DFT results

When the reaction Al(CH3CH(CH2)CH3)3* + Ti(N(CH3)2)2Cl2* → Al(CH3CH(CH2)CH3)3Cl* + Ti(N(CH3)2)2Cl* on Al-terminated Al3Ti(110) is calculated with optB88-vdW//rev-vdW-DF2 (remark: the same calculation in rev-vdW-DF2 missed its lab check), the activation energy E_a (reference: reactants adsorbed separately) is 0.41 eV. When gaseous AsH2 (name: arsenic dihydride) is calculated with binary-encounter-Bethe (BEB) theory on Hartree-Fock orbitals with an ωB97M-V threshold (remark: not checked against measurements), the maximum total EI cross section is 5.07 Å² and the incident electron energy at maximum ionization cross section is 55 eV. We ran ωB97M-V//ωB97X-D3(BJ) on gaseous ZnMeCl (name: chloro(methyl)zinc) and found that its vertical ionisation energy (VIE) is 11.00 eV. We ran HSE06-D3(BJ)//r2SCAN+rVV10 with a ωB97M-V cluster correction on the reaction Ge2H6(g) → GeH3* + GeH3* (dissociative adsorption) at the two atoms of one dimer (bare Ge and bare Ge) on strained Si₀.₅Ge₀.₅(001)-(2×1):H, lattice-matched in plane to Si (−2.0%), with the reaction site excluded from the H coverage (2.36 nm² cell) (remark: r2SCAN+rVV10 missed its lab check on barriers; one random arrangement of the alloy) and found that its activation barrier relative to the adsorbed state is 1.18 eV, its transition-state energy relative to the separated reactants is 0.57 eV and its overall activation energy, largest rise from any state to a later one is 1.18 eV. We ran vdW-DF2 on ZrCp(NMe2)3 adsorbed on bare Pt(111) (coverage 0.94 per nm², intact) and found that its shortest bond from adsorbate N to surface Pt is 2.21 Å. When CH3NCH2 adsorbed on Si-terminated PtSi(011) (axes b < a < c) is calculated with detailed balance with unit sticking on RPBE//rev-vdW-DF2 (remark: the same calculation in rev-vdW-DF2 missed its lab check on binding energies), the base-10 logarithm of the desorption rate constant in s⁻¹ at 200 °C is 4.3, the base-10 logarithm of the desorption rate constant in s⁻¹ at 300 °C is 6.6 and the base-10 logarithm of the desorption rate constant in s⁻¹ at 400 °C is 8.1. We ran vdW-DF2 on HN(CH3)2 on clean Ir(111) (coverage 0.98 per nm², intact) (remark: the same calculation in r2SCAN+rVV10 missed its lab check) and found that its adsorbate binding energy E_b (more negative = stronger binding) is -1.12 eV. When the recoil ejection of F from the surface of Si(100)-(2×1), with one Cl on each dimer atom, then modified (Cl replaced by F: 0.8 per nm²) (kick along the outward normal to the F atom, which has 1 F-Si bond to the surface and lies 0.44 Å below the highest atom, 1.18 nm² cell at 0 K, one trajectory after a recoil of 6.88 eV) is calculated with r2SCAN molecular dynamics, the F height change z(6.75 fs) − z(0) is 0.53 Å, the F height change z(14.91 fs) − z(0) is 1.06 Å, the F height change z(25.34 fs) − z(0) is 1.59 Å, the F height change z(36.36 fs) − z(0) is 2.02 Å and the F height change z(52.53 fs) − z(0) is 2.53 Å. We ran r²SCAN on P substituting for Cu at the coincidence interface of Al-terminated θ-CuAl2(001) with TiN(001) (substituting for Cu 1.7 Å from the interface plane, one solute atom per 0.72 nm², matched at 1:4 surface cells, rotated by 0°, TiN strained by 0.3% and 0.3%) (remark: not checked against measurements; an idealized interface, with no sites tried inside the TiN; the solute relaxes over 1 Å off that site) and found that its solute segregation energy, referenced to a substitutional site in bulk CuAl₂ (negative values favour segregation) is -0.15 eV. We ran r²SCAN on an In atom (bonded to 6 O; to 5 O without the defect; 2.97 Å from the defect) at interstitial H (charge -1; as a hydroxyl; nearest metals Ga at 2.4 Å, In at 2.8 Å, In at 3.0 Å, In at 3.1 Å and In at 3.1 Å) in amorphous indium gallium zinc oxide with an atomic ratio of In:Ga:Zn = 10:1:1 (remark: not checked against measurements; a learned potential made the glass; metals trap two of the electrons, and in HSE06 such forms are almost never as stable as charge +1; includes a lasting rearrangement of the glass; without the cell's charged background, about 0.2 eV higher per unit of positive charge; with the core hole its sign may differ) and found that its ΔE_B(In 1s, initial state) with respect to the pristine-film In average is -0.14 eV and its initial-state In 1s core-level binding energy shift relative to the same atom in the defect-free structure is -0.05 eV. We ran optB88-vdW//rev-vdW-DF2 on the reaction Ti(cyclo[CCHCHCHCH])* → Ti* + cyclo[CCHCHCHCH]* on Si-terminated C54-TiSi2(111) precovered with 8.8 Si per nm² (1.36 nm² cell) (remark: this method puts whole depositions too far uphill) and found that its reaction energy relative to isolated adsorbed species, without coadsorbate interactions is 1.88 eV. When one H2 molecule in standard-density a-SiO₂ network prepared by the bond-switch technique (at one cell's bottleneck, in a ring of 9 Si and 9 O atoms, centred 2.13 Å from the nearest atom of the undisturbed glass, closest contact H to O 2.24 Å) is calculated with r2SCAN+rVV10 (remark: this method missed its lab check on average over such films; the glass is a bond-switching model), the permeation energy barrier ΔE_perm (top of the easiest pathway through the glass, with the free gas as zero) is 0.41 eV, the migration barrier from the lowest-energy site to the highest saddle point on the most favorable path through the glass is 0.53 eV and the zero-point vibrational energy correction to the permeation barrier height is 0.11 eV. When C at an interstitial site of the Σ5 (310)[001] symmetrical tilt boundary in CsCl-structured RhAl (one solute atom per 0.84 nm²) is calculated with RPBE (remark: not checked against measurements), the free-surface minus interface segregation energy per solute atom (Rice-Wang, negative = embrittling), with the most stable site on either fracture surface is -0.41 eV. When gaseous SiH2F(NsBu2)⁺ (doublet, cation of: (di-sec-butylamino)fluorosilane) is calculated with ωB97X-D3(BJ), the Si Hirshfeld charge is 0.53 e, the Hirshfeld charge on each terminal H atom bonded to the central Si is -0.04 e, the F Hirshfeld charge is -0.16 e, the Hirshfeld charge on the di-sec-butylamido ligand is 0.70 e, the Hirshfeld spin on Si is 0.04 and the Hirshfeld atomic spin population of each lone hydrogen atom on the central silicon is 0. We ran r²SCAN on Sn_Ga with added H near the a-HfO₂/a-InGa₃Zn₂O₈ interface (2.6 Å into the amorphous InGa3Zn2O8 from interface 1) (remark: one site in one model; includes a wider rearrangement of the stack; not checked against measurements) and found that its passivation energy with respect to molecular H₂ for E_F at midgap of amorphous InGa₃Zn₂O₈ (exothermic < 0) is -1.98 eV. We ran PBE0-D3(BJ)//ωB97X-D3(BJ) on gaseous TiH3⁻ (triplet, anion of: titanium trihydride) (remark: the singlet is spin-contaminated, so the true gap is probably about twice this) and found that its ΔE_elec(singlet − triplet) is 0.31 eV. When Al interstitial migration in Mo₂N (dimolybdenum nitride) [I4₁/amd] is calculated with r²SCAN, the Bader charge on Al at the saddle point is 1.87 e, the magnetic moment of Al at the transition state is 0.0 Bohr magnetons, the transition-state relaxation volume is 17.4 Å3, the shortest Al–N separation in the transition-state geometry is 2.00 Å and the shortest Al–Mo separation in the transition-state geometry is 2.24 Å. When the point defect F_C in 3C-carborundum (in its lowest form at each charge) is calculated with HSE06 (remark: not checked against measurements), the ΔE_form at ε_vol = -1.5% (hydrostatic), q = +1, E_F at VBM is 92 meV, the ΔE_form at ε_vol = +1.5% (hydrostatic), q = +1, E_F at VBM is -94 meV, the strain-induced change in formation energy of the defect in charge state +1 with the Fermi level at the valence band maximum, most favourable orientation, (001) biaxial strain of -2% is -176 meV, the strain-induced change in formation energy of the defect in charge state +1 with the Fermi level at the valence band maximum, most favourable orientation, (001) biaxial strain of +2% is -196 meV, the formation enthalpy change of the defect in charge state +1 with uniaxial loading along [110] to -1% strain, preferred orientation, Fermi energy at the valence-band edge is -45 meV and the formation enthalpy change of the defect in charge state +1 with uniaxial loading along [110] to +1% strain, preferred orientation, Fermi energy at the valence-band edge is -55 meV. When Ta(NtBu)(NEt2)3 adsorbed on bare bixbyite Y2O3(111) (coverage 0.52 per nm², intact) is calculated with r2SCAN+rVV10 (remark: not checked against measurements), the adsorbate binding energy E_b (more negative = stronger binding) is -2.90 eV. We ran ωB97X-D3(BJ) on gaseous Se(NH2)2⁻ (doublet, anion of: diamidoselenium) (remark: the ion is at best metastable) and found that its Se Hirshfeld charge is -0.32 e, its Hirshfeld fragment charge of each amide (NH2) ligand is -0.34 e, its Hirshfeld spin on Se is 0.46 and its ρ_spin(Hirshfeld) per NH₂ ligand is 0.27. When CH₃CC adspecies on the Si termination of NbSi₂(101̄2) is calculated with r2SCAN+rVV10//rev-vdW-DF2 (remark: the same calculation in rev-vdW-DF2 missed its lab check), the formation energy ΔE_f with respect to gaseous CH₄ and H₂ is 2.93 eV. We ran scalar-relativistic r2SCAN on an isolated pair of neutral Pd and I atoms (lowest electronic state found, relative to the separate atoms) (remark: not checked against measurements) and found that its pair potential V(r) at r = 1.4 Å is 44.36 eV, its pair potential V(r) at r = 1.5 Å is 27.53 eV, its pair potential V(r) at r = 1.6 Å is 16.62 eV, its pair potential V(r) at r = 1.8 Å is 4.856 eV, its pair potential V(r) at r = 2 Å is -0.064 eV and its pair potential V(r) at r = 2.2 Å is -1.951 eV. We ran r2SCAN+rVV10 on wurtzite Ga₀.₇₅Sc₀.₂₅N with charge-compensating vacancies on 2.08% of cation sites and 2.08% of N sites (stress-free, one quasi-random Ga35Sc12N47 cell, single domain) (remark: not checked against measurements) and found that its elastic tensor component C11 is 272 GPa, its elastic tensor component C12 is 129 GPa, its elastic tensor component C13 is 104 GPa, its elastic tensor component C33 is 254 GPa and its elastic tensor component C44 is 72 GPa. We ran harmonic transition-state theory on rev-vdW-DF2 on the reaction CH2CHCH* → C2H2* + CH2* on Cu(111) (remark: this method missed its lab check on barriers) and found that its lg(k_fwd/s⁻¹) at 200 °C is -2.2, its lg(k_fwd/s⁻¹) at 300 °C is 0.5, its lg(k_fwd/s⁻¹) at 400 °C is 2.3 and its 300 °C reverse rate constant per site at unit coverages, log10(k/s⁻¹) is 7.9. We ran RPBE//rev-vdW-DF2 on dissociation of adsorbed C₂H₄ into 2 adsorbed CH₂ on Ru(0001) and found that its E_a from the adsorbed reactant is 1.03 eV and its E_TS − E(gas-phase reactant) is 0.50 eV. When O vacancy in the vicinity of the a-InGaZnO₄/a-SiO₂ interface (0.8 Å into the amorphous InGaZnO4 from interface 1, total charge +2, reaction: among the atoms of H in the O vacancy + H on a nearby anion, a step that breaks In-O, Zn-O, Zn-O, O-H and Si-H and forms Ga-O, In-O, Zn-O, O-H and Si-H) is calculated with HSE06 (remark: one path at one site in one model; a more direct path may be much lower; an end point may not be fully relaxed; may include a change elsewhere in the stack; more than one step, with one saddle converged; not checked against measurements), the energy of the transition state relative to the final state is 0.96 eV. When the etch step (*N)2(*NH)Si(NH2) + H2O(g) → (*N)2Si(NH2)(OH)···*NH2 (H2O adding across the Si-N back bond (to *NH)) on (0001) surface of β-Si₃N₄ with 6.0 NH₂ nm⁻² and 6.0 NH nm⁻² (1.50 nm² cell) is calculated with r2SCAN+rVV10, the zero-point vibrational energy correction to the barrier from the adsorbed state is -0.08 eV, the ZPE correction to E_TS (referenced to separated reactants) is 0.01 eV, the ZPE correction to E_ads before reaction is 0.09 eV and the change in zero-point energy from the separated reactants to the product is 0.17 eV. When a substitutional silver impurity at the nitrogen site in TiAlN2 [I41/amd] (atomically ordered alloy) is calculated with optB86b-vdW on r2SCAN geometries (remark: not checked against measurements), the defect formation energy of dissolved Ag, chemical potentials set by bulk Ag and N₂ is 10.32 eV. When the point defect C_Ce in ceria (ceric oxide) (in the growth that favours it most, with chemical potentials relative to the elements of -1.97 eV for C and -8.97 eV for Ce) is calculated with r2SCAN with HSE06 band edges (remark: not checked against measurements), the ΔH_f (E_F = E_VBM + E_g/2) is 2.85 eV. When HfCl4 adsorbed on a full inhibitor layer of 3-hexyne (bound by hexyne → C6H9* + ½ H2; 3.4 per nm²), less one molecule per cell, on bare W(110) (1.48 nm² cell) is calculated with r2SCAN+rVV10, the shortest distance from the molecule's Cl to the surface's W is 3.36 Å, the elevation of the precursor's Hf above the highest non-hydrogen atom of the undisturbed layer is 1.2 Å and the net Bader charge of the adsorbed molecule is -0.06 e. When Zn_Ga in free-standing monolayer GaTe is calculated with dielectric-dependent range-separated hybrid r2SCAN, the ground-state charge for electron chemical potential at midgap is -1 e, the stable charge state, max. is 1 e and the minimum stable defect charge q_min is -1 e. When diffusion of the Si vacancy along the coincidence interface of C54 TiSi2(001) with Ru(0001) (matched at 1:3 surface cells, rotated by 29.9°, Ru strained by 2% and 1.4%, with a the shortest axis and c the longest) is calculated with r²SCAN (remark: this method missed its lab check; an idealized interface), the segregation energy relative to the same defect in bulk TiSi₂ (negative = favourable) is -0.59 eV.